Pd (100) grown on InGaP<sub>2</sub> (112) [zincblende (110)] / r2SCAN+rVV10 / shortest interatomic distance across the interface: 2.25 Å / interface dipole (ID): 0.731 eV